Computed values

Compound	Symmetry	System	experimental value	Theory	Vacuum work function [eV]
trigonal Pd5Al6	P-3m1, trigonal	(01-14) surface	-	r2SCAN	4.6
rhombohedral Hf4N3	R-3m, rhombohedral	(10-14) surface	-	r2SCAN	3.3
tetragonal TbFe2Ge2	I4/mmm, tetragonal	(103) surface	-	r2SCAN	4.0
orthorhombic TiIrSi	Pnma, orthorhombic	(111) surface	-	r2SCAN	4.4
Y5MgTe4	I4/m	(001) surface	-	r2SCAN+rVV10	3.2
ThCr2Si2-type SrPd2Sb2	I4/mmm, tetragonal	(103) surface	-	r2SCAN	3.9
orthorhombic MnFeGa	Pnma, orthorhombic	(210) surface	-	r2SCAN	4.5
monoclinic NbMo4	C2/m, monoclinic	(40-1) surface	-	r2SCAN	4.5
SmMnSi2	Cmcm	(131) surface	-	r2SCAN	4.2
VAlB	Cmcm	(010) surface	-	r2SCAN	3.2
hexagonal CaHf3N4	P6_3/mmc, hexagonal	(10-10) surface	-	r2SCAN	2.6
orthorhombic SrRuO3	Pnma, orthorhombic	(001) surface	SrRuO3 (perovskite, Pnma): work function 5.2 eV	r2SCAN	4.3